{"formula": "Ag1 Ba2 Si1", "sg": "R3m, No. 160", "xc": "MACE-MPA-0 (machine-learned potential)", "formation energy per atom [eV per atom]": -0.31}
{"formula": "Cd2 S1 Se2 Zn1", "sg": "Cmc2_1, No. 36", "case": "magnesium substituting for zinc, 1 out of 6", "xc": "HSE06 hybrid DFT", "remark": "doubtful: it includes the strain energy of another functional's geometry", "energy of substitution [eV]": -1.16}
{"formula": "Pd6 Sc1 Ti1", "sg": "P4/mmm, No. 123", "case": "neutral vacant palladium site (next to 8 Pd and 4 Ti), periodic cell with 32 atoms", "xc": "AM05", "remark": "doubtful", "D(E) averaged from about 0.4 eV below to about 0.4 eV above EF [states/eV per atom]": 0.514}
{"formula": "(110) Al1 Co8 surface", "sg": "I4/mmm, No. 139", "case": "slab thickness = 10.5 Å", "xc": "r²SCAN+rVV10", "remark": "doubtful: it includes the strain energy of another functional's geometry", "surface energy σ [J m-2]": 2.87}
{"formula": "Co1 Ni2 Si4 Ti2", "sg": "P3m1, No. 156", "case": "neutral nickel-on-cobalt antisite, periodic cell with 36 atoms", "xc": "DFT-LDA", "D(E) averaged from about 0.4 eV below to about 0.4 eV above EF [states/eV per atom]": 0.308}
{"formula": "(100) Sn1 Zr2 surface", "sg": "Pnma, No. 62", "case": "slab thickness = 11.8 Å", "xc": "r2SCAN meta-GGA", "average nearest-neighbor distance [Å]": 2.977, "separation of the film's two opposite outermost atomic planes [Å]": 10.38, "separation of the closest pair of atoms [Å]": 2.920}
{"formula": "Ga1 Mn3 Pt12", "sg": "P4/mmm, No. 123", "xc": "HSE06 hybrid DFT", "remark": "doubtful", "total spin magnetic moment of the cell [Bohr magnetons]": 15.56}
{"formula": "(100) ordered W0.75Mo0.25C surface", "sg": "Imm2, No. 44", "case": "slab thickness = 5.8 Å", "xc": "r2SCAN meta-GGA", "surface energy σ [J m-2]": 3.90}